Calculated properties

At the HSE06@PBE level, ordered BaHf0.75Zr0.25S3 (space group P-1) (-3% strain along [001], no Poisson relaxation) shows a calculated VBM–CBM gap of 2.11 eV.

According to DFT (PBEsol), ordered IrNiSi0.5Ge1.5 (space group Pm) (biaxial ε∥ = +3%, (001) plane) has a calculated VBM–CBM gap of 0.00 eV.